First-principles data

Compound, Symmetry, Case, Functional, Remark, Result
BaSe₃ (barium triselenide), P4̄2₁m, "H interstitial (Hᵢ), Δμ at the growth limit of lowest defect ΔHf", r2SCAN+rVV10 with HSE06 band edges, further charges may be stable, "defect formation energy ΔHD,q (q = +1, EF = EV) 0.60 eV; defect formation energy ΔHD,q (q = 0, EF = EV) 1.67 eV; defect formation energy ΔHD,q (q = -1, EF = EV) 2.62 eV"
BaCu₂GeS₄, P3₁21, "Ba-on-Cu antisite defect (BaCu), Δμ at the growth limit of lowest defect ΔHf", r2SCAN with HSE06 band edges, further charges may be stable, "defect formation energy ΔHD,q (q = +1, EF = EV) 1.41 eV; defect formation energy ΔHD,q (q = 0, EF = EV) 3.29 eV; defect formation energy ΔHD,q (q = -1, EF = EV) 5.00 eV"
YAg2GaS4, P1, "Nd on Y's site, site 1a at 0.86 0.08 0.44, in the growth that favours it most", r2SCAN with HSE06 band edges, -, "defect formation energy ΔHD,q (q = +2, EF = EV) 0.86 eV; defect formation energy ΔHD,q (q = +1, EF = EV) -0.02 eV; defect formation energy ΔHD,q (q = 0, EF = EV) 0.10 eV"
Al₂Se₃ (aluminum selenide), Cc, "native Se interstitial (Seᵢ), Δμ at the growth limit of lowest defect ΔHf", r2SCAN with HSE06 band edges, further charges may be stable, "defect formation energy ΔHD,q (q = 0, EF = EV) 1.30 eV; defect formation energy ΔHD,q (q = -2, EF = EV) 4.79 eV"
AlO₆ScTe, P3̄1c, "Sc vacancy defect (VSc), Δμ at the growth limit of lowest defect ΔHf", r2SCAN with HSE06 band edges, -, "defect formation energy ΔHD,q (q = +2, EF = EV) 5.47 eV; defect formation energy ΔHD,q (q = +1, EF = EV) 6.44 eV; defect formation energy ΔHD,q (q = -2, EF = EV) 10.73 eV; defect formation energy ΔHD,q (q = -3, EF = EV) 12.86 eV"
BiCuS₂, Pnma, "Ho on the Bi site (HoBi), Δμ at the growth limit of lowest defect ΔHf", r2SCAN+rVV10 with HSE06 band edges, -, "defect formation energy ΔHD,q (q = 0, EF = EV) 0.93 eV"
KBi4F13, I-4, "Zr on Bi's site, in the growth that favours it most", r2SCAN with HSE06 band edges, further charges may be stable, "defect formation energy ΔHD,q (q = +1, EF = EV) -3.41 eV"
ordered ZnTe₀.₅Se₀.₅, I4̄2d, "Te-on-Se antisite defect (TeSe), Δμ at the growth limit of lowest defect ΔHf", r2SCAN+rVV10 with HSE06 band edges, -, "defect formation energy ΔHD,q (q = 0, EF = EV) 0.08 eV"
Cu2CdSnTeSe3, Cm, "Li on Cd's site, in the growth that favours it most", r2SCAN+rVV10 with HSE06 band edges, further charges may be stable, "defect formation energy ΔHD,q (q = -1, EF = EV) 0.58 eV"
Be(H2PO2)2, P41212, "interstitial Li, in equilibrium with the phases into which the crystal would decompose", r2SCAN+rVV10 with HSE06 band edges, further charges may be stable, "defect formation energy ΔHD,q (q = +1, EF = EV) -2.04 eV"
2H-tungsten disulfide, P6₃/mmc, "native W interstitial (Wᵢ), Δμ at the growth limit of lowest defect ΔHf", r2SCAN+rVV10 with HSE06 band edges, further charges may be stable, "defect formation energy ΔHD,q (q = +4, EF = EV) 2.51 eV; defect formation energy ΔHD,q (q = +3, EF = EV) 2.07 eV; defect formation energy ΔHD,q (q = +2, EF = EV) 2.01 eV; defect formation energy ΔHD,q (q = +1, EF = EV) 2.83 eV; defect formation energy ΔHD,q (q = 0, EF = EV) 3.89 eV"
Er2MgSe4, Fd-3m, "Er vacancy, in the growth that favours it most", r2SCAN+rVV10 with HSE06 band edges, further charges may be stable, "defect formation energy ΔHD,q (q = +3, EF = EV) 1.66 eV; defect formation energy ΔHD,q (q = +2, EF = EV) 1.89 eV; defect formation energy ΔHD,q (q = +1, EF = EV) 2.36 eV; defect formation energy ΔHD,q (q = -1, EF = EV) 4.42 eV; defect formation energy ΔHD,q (q = -2, EF = EV) 4.95 eV; defect formation energy ΔHD,q (q = -3, EF = EV) 6.33 eV"